Calculations on the reaction CH2NH2* → CH2NH* + H* on Ni/Si-terminated NiSi(010) (axes b < a < c) with rev-vdW-DF2 yield a N-H distance in the transition state (breaking bond) of 1.55 Å, a magnitude of the transition state's imaginary frequency (rigid slab) of 747 cm-1, a net Bader charge on the adsorbate in the transition state of -1.13 e and a zero-point correction to the forward barrier of -0.22 eV.
With rev-vdW-DF2, we obtain for CCHNH* → CCHN* + H* on Co/Si-terminated CoSi2(110) a N-H distance in the transition state (breaking bond) of 1.50 Å, a magnitude of the transition state's imaginary frequency (rigid slab) of 1131 cm-1, a net Bader charge on the adsorbate in the transition state of -2.25 e and a zero-point correction to the forward barrier of -0.18 eV.
Calculations on the reaction CHNH* → HCN* + H* on Al-terminated Ni2Al3(10-11) with rev-vdW-DF2 yield a N-H distance in the transition state (breaking bond) of 1.65 Å, a magnitude of the transition state's imaginary frequency (rigid slab) of 1231 cm-1, a net Bader charge on the adsorbate in the transition state of -2.70 e and a zero-point correction to the forward barrier of -0.21 eV.
Calculations on the conversion of adsorbed Mo(NH3)Br3 to adsorbed Mo(HBr)(NH2)Br2 on Mo/N-terminated β-Mo2N(001) with rev-vdW-DF2 (remark: the barrier may be too low, as DFT didn't follow the whole path; the barrier may be far too high, as the path may not begin at the reactant's lowest pose) yield a N-H distance in the transition state (breaking bond) of 2.13 Å, a Br-H distance in the transition state (forming bond) of 1.45 Å, a magnitude of the transition state's imaginary frequency (rigid slab) of 298 cm-1, a net Bader charge on the adsorbate in the transition state of -0.56 e and a zero-point correction to the forward barrier of -0.16 eV.
Calculations on the reaction CHNH* → HCN* + H* on Al/Cu-terminated η2-CuAl(001) (axes b < c < a) with rev-vdW-DF2 yield a N-H distance in the transition state (breaking bond) of 1.51 Å, a magnitude of the transition state's imaginary frequency (rigid slab) of 1087 cm-1, a net Bader charge on the adsorbate in the transition state of -1.33 e and a zero-point correction to the forward barrier of -0.23 eV.
With rev-vdW-DF2, we obtain for the reaction Hf(N(CH3)2)3(NH2)* → Hf(N(CH3)2)3(NH)* + H* on Hf/N-terminated HfN(100) a N-H distance in the transition state (breaking bond) of 1.47 Å, a magnitude of the transition state's imaginary frequency (rigid slab) of 1366 cm-1, a net Bader charge on the adsorbate in the transition state of -1.07 e and a zero-point correction to the forward barrier of -0.21 eV.
With rev-vdW-DF2, we obtain for the reaction NH3* → NH2* + H* on Al/Ru-terminated RuAl(110) a N-H distance in the transition state (breaking bond) of 1.41 Å, a magnitude of the transition state's imaginary frequency (rigid slab) of 1116 cm-1, a net Bader charge on the adsorbate in the transition state of -0.35 e and a zero-point correction to the forward barrier of -0.18 eV.
With rev-vdW-DF2, we obtain for the reaction (CH3)3CNH2* → (CH3)3CNH* + H* on Mo(110) precovered with 1.1 PhMe per nm² (1.75 nm² cell) a N-H distance in the transition state (breaking bond) of 1.34 Å, a magnitude of the transition state's imaginary frequency (rigid slab) of 1304 cm-1, a net Bader charge on the adsorbate in the transition state of -0.38 e and a zero-point correction to the forward barrier of -0.20 eV.